r2SCAN-D4//ωB97X-D3(BJ) run on gas-phase dissociative electron attachment e⁻ + HfMeCl → HfCl⁻ + CH3 (remark: not checked against measurements) finished: thermochemical threshold energy at 0 K = 2.50 eV
B2GP-PLYP-D3(BJ)//ωB97X-D3(BJ) run on gas-phase ion-pair formation e⁻ + AsH(NHMe)2 → AsH(NHMe)⁻ + NHMe⁺ (rearranged) + e⁻ (remark: not checked against measurements) finished: thermochemical threshold energy at 0 K = 7.74 eV
ωB97M-V//ωB97X-D3(BJ) run on the gas-phase dissociative electron attachment e⁻ + SiFI2 → SiFI⁻ + I (remark: not checked against measurements) finished: thermochemical threshold energy at 0 K = 0.12 eV
r2SCAN-D4//ωB97X-D3(BJ) run on the gas-phase dissociative ionization e⁻ + COS → CS + O⁺ + 2 e⁻ (remark: not checked against measurements) finished: thermochemical threshold energy at 0 K = 21.03 eV
r2SCAN-D4//ωB97X-D3(BJ) run on gas-phase dissociative electron attachment e⁻ + TeCl(NMe2) → TeCl + NMe2⁻ (remark: not checked against measurements) finished: thermochemical threshold energy at 0 K = 1.39 eV
r2SCAN-D4//ωB97X-D3(BJ) run on gas-phase dissociative electron attachment e⁻ + AlMe2Ph → AlMe2 + Ph⁻ (remark: not checked against measurements) finished: thermochemical threshold energy at 0 K = 2.86 eV
ωB97M-V//ωB97X-D3(BJ) run on gas-phase dissociative electron attachment e⁻ + Ru(allyl)Br → RuBr⁻ + allyl (remark: not checked against measurements) finished: thermochemical threshold energy at 0 K = 1.61 eV
PBE0-D3(BJ)//ωB97X-D3(BJ) run on formation of the ZrHF₂⁺/H⁻ ion pair in electron collisions with free ZrH₂F₂ molecules (remark: not checked against measurements) finished: thermochemical threshold energy at 0 K = 10.14 eV
CCSD(T)//ωB97X-D3(BJ) run on gas-phase dissociative ionization e⁻ + SnMeF2 → SnMeF + F⁺ + 2 e⁻ (remark: not checked against measurements) finished: thermochemical threshold energy at 0 K = 20.88 eV
r2SCAN-D4//ωB97X-D3(BJ) run on gas-phase dissociative attachment (e + Ni(CO)(PF₃) → PF₃ + Ni(CO)⁻) (remark: not checked against measurements) finished: thermochemical threshold energy at 0 K = 1.06 eV
ωB97M-V//ωB97X-D3(BJ) run on gas-phase dissociative electron attachment e⁻ + SiH3(hmds) → SiH3 + hmds⁻, hmds: bis(trimethylsilyl)amido (remark: not checked against measurements) finished: thermochemical threshold energy at 0 K = 2.02 eV
CCSD(T)//ωB97X-D3(BJ) run on electron-induced loss of a singly charged fluorine cation from gas-phase CFClI₂ leaving neutral CClI₂ and 2 free electrons finished: thermochemical threshold energy at 0 K = 21.61 eV
PBE0-D3(BJ)//ωB97X-D3(BJ) run on formation of the PO₂⁺/Br⁻ ion pair in electron collisions with free PO₂Br molecules (remark: not checked against measurements) finished: thermochemical threshold energy at 0 K = 10.52 eV
PBE0-D3(BJ)//ωB97X-D3(BJ) run on the gas-phase dissociative electron attachment e⁻ + MoCl4(OiPr) → MoCl3(OiPr)⁻ + Cl (remark: not checked against measurements) finished: thermochemical threshold energy at 0 K = 0.17 eV
r2SCAN-D4//ωB97X-D3(BJ) run on the gas-phase dissociative electron attachment e⁻ + Y(OMe)2 → Y(OMe) + OCH3⁻ (remark: not checked against measurements) finished: thermochemical threshold energy at 0 K = 3.23 eV
ωB97M-V//ωB97X-D3(BJ) run on gas-phase ion-pair formation e⁻ + SiMe2(OEt) → SiMe(OEt)⁺ + CH3⁻ + e⁻ (remark: not checked against measurements) finished: thermochemical threshold energy at 0 K = 9.85 eV
ωB97M-V//ωB97X-D3(BJ) run on electron-induced loss of a singly charged fluorine cation from gas-phase TiFCl leaving neutral TiCl and 2 free electrons (remark: not checked against measurements) finished: thermochemical threshold energy at 0 K = 23.81 eV
r2SCAN-D4//ωB97X-D3(BJ) run on formation of the SiCl₂I⁺/Br⁻ ion pair in electron collisions with free SiCl₂BrI molecules (remark: not checked against measurements) finished: thermochemical threshold energy at 0 K = 8.07 eV
ωB97M-V//ωB97X-D3(BJ) run on dissociative attachment of a free electron to As(O)H (gas phase, products AsO⁻ and H) (remark: not checked against measurements) finished: thermochemical threshold energy at 0 K = 1.20 eV
ωB97M-V//ωB97X-D3(BJ) run on gas-phase ion-pair formation e⁻ + AlMe(NHtBu) → Al(NHtBu)⁺ + CH3⁻ + e⁻ (remark: not checked against measurements) finished: thermochemical threshold energy at 0 K = 9.35 eV
B2GP-PLYP-D3(BJ)//ωB97X-D3(BJ) run on gas-phase dissociative ionization e⁻ + Mo(NtBu)2(OH) → Mo(NtBu)(OH) + NtBu⁺ (rearranged) + 2 e⁻ (remark: not checked against measurements) finished: thermochemical threshold energy at 0 K = 10.87 eV
r2SCAN-D4//ωB97X-D3(BJ) run on formation of the ZrHCl⁺/H⁻ ion pair in electron collisions with free ZrH₂Cl molecules (remark: not checked against measurements; a structure keeps a stray imaginary mode) finished: thermochemical threshold energy at 0 K = 9.42 eV
r2SCAN-D4//ωB97X-D3(BJ) run on electron-impact fragmentation of SnF(NH₂) gas into the positive ion SnF⁺ and the negative ion NH₂⁻ (remark: not checked against measurements) finished: thermochemical threshold energy at 0 K = 10.04 eV
B2GP-PLYP-D3(BJ)//ωB97X-D3(BJ) run on dissociative attachment of a free electron to ZnFCl (gas phase, products ZnF⁻ and Cl) (remark: not checked against measurements) finished: thermochemical threshold energy at 0 K = 2.39 eV